Computed values

With PET-OMat-S (machine-learned potential), we obtain for Si substituting for Ge in La4Ge2As (space group I-42d) (1 in 8) a substitution energy of 0.4 eV.
With optB86b-vdW, we obtain for S₆Sn₂V (space group R3̄) a calculated band gap of 0.0 eV.
With MACE-MPA-0 (machine-learned potential), we obtain for CuSb₂Tb(1 0 1) (space group P4/nmm) (7.8 Å film) a surface energy per unit area of 0.6 J/m^2.
With optPBE-vdW, we obtain for AgAlSeTe (space group I2₁2₁2₁) a shear modulus (VRH average) of 14.93 GPa, a Young's modulus E in the Hill approximation of 40.34 GPa, a highest zone-center phonon frequency of the computed cell of 357.6 cm^-1, a mixing energy relative to AgAlSe₂ and AgAlTe₂ in the P4̄m2 structure of 6.676 meV per atom, a Voigt-Reuss-Hill Poisson ratio ν_VRH of 0.351 and a polycrystalline P-wave velocity of 3.618 km s⁻¹.
With HSE06, we obtain for a neutral vacancy on the tellurium sublattice (V_{Te}) (site 7 of 7) in Cd₂Pb₄SnTe₇ (space group Cm) (42-atom cell) a calculated ε(lowest unoccupied) − ε(highest occupied) of 0.100 eV.
Calculations on CoRuTaZn (space group F4̄3m) with PBEsol+DMFT yield a largest screened d-shell local moment in the paramagnetic phase of 0.059 μB, a largest instantaneous d-shell magnetic moment of 1.419 μB and a mass enhancement m*/m of 1.243.
With r²SCAN+SOC, we obtain for a lithium substitutional on gold (Li_{Au}) (site 1 of 3) in Au₄Ca₂Ga₃Mg (space group P4̄m2) (1 in 16) a density of states within about 0.4 eV of the Fermi energy of 0.445 states/eV per atom.
With PET-OMat-S (machine-learned potential), we obtain for β-BMo(1 0 0) (space group Cmcm) (9.4 Å film) a surface energy per unit area of 3.4 J/m^2.
Calculations on O₃ReSr(1 1 0) (space group C2/m) (15.6 Å film) with GGA-PBEsol yield an ionization potential of 3.4 eV.
With HSE06+D3(BJ), we obtain for S₃SeVW (space group P3m1) a density of states within about 0.4 eV of the Fermi energy of 0.061 states/eV per atom, a spin polarization near EF of 28.92 % and a max. atomic spin moment ms of 1.123 μB.
Calculations on NbRh(1 1 0) (space group P2₁/m) (9.5 Å film) with HSE06 yield a calculated band gap of 0.0 eV. Measurements on bulk NbRh (L1_0, P4/mmm) find a band gap of 0 eV (a metal, no gap).
With r²SCAN+rVV10, we obtain for CdCl₆CrRb (space group P312) a max. atomic spin moment ms of 2.819 μB.
With GGA-PBEsol, we obtain for BaMo₃Te₃(0001) (space group P6₃/m) (9.1 Å film) a surface energy per unit area of 0.8 J/m^2.
With PBEsol+DMFT, we obtain for a (001) film of HfSiTa (about 7 Å thick (on the ordered crystal's own axes), with Ti for the outermost Hf) a largest screened d-shell local moment in the paramagnetic phase of 0.247 μB, a largest instantaneous d-shell magnetic moment of 1.645 μB and a mass enhancement m*/m of 1.185.
Calculations on As₃Mo₃Rb₂ (space group P6̄m2) with HSE06 yield a density of states within about 0.4 eV of the Fermi energy of 0.316 states/eV per atom.
With r²SCAN+D3(BJ), we obtain for ordered Zr₀.₅Ti₀.₅SnS₂Se₂ (space group P1̄) a mean interatomic distance between titanium and its 6 nearest neighbouring atoms of 2.517 angstrom.